First-principles data

Compound  Space group  Case  Functional  Remark  Result
Hf2TiV2S10  P-3m1  Nb substituting for V, 1 in 6  PBEsol+DMFT  -  largest lasting moment of a d shell in the paramagnet 1.147 μB; largest instantaneous moment of a d shell 2.023 μB
La₃Ru₂Zn₉  C2/m, No. 12  Oᵢ⁰, vs. pure elements, 28 atoms/cell  HSE  doubtful: it includes the strain energy of another functional's geometry  formation energy -3.52 eV
Mo₂Ru₅(0001) slab  R3̄m, No. 166  15.5-Å-thick slab  r²SCAN  -  work function 4.75 eV
Pb2Si4CGe5  R3  -  GGA-PBEsol  -  formation energy 0.29 eV/atom